Formula & Symmetry & Theory & Phonon free energy at 50 K [meV/atom] & Phonon free energy at 100 K [meV/atom] & Phonon free energy at 200 K [meV/atom] & Phonon free energy at 298 K [meV/atom] & Phonon free energy at 600 K [meV/atom] & Phonon free energy at 1000 K [meV/atom] \\
\hline
GeRuTe & P2$_1$/c & r²SCAN & 32 & 29 & 13 & -15 & -143 & -371 \\
Cd$_2$Br$_3$F & C2/m & r2SCAN+rVV10 & 23 & 16 & -11 & -50 & -211 & -485 \\
Gd$_5$Pb$_3$ & P6$_3$/mcm & r²SCAN & 14 & 5 & -29 & -75 & -260 & -566 \\
GaAlSbAs & R3m & r2SCAN+rVV10 & 35 & 30 & 11 & -19 & -151 & -386 \\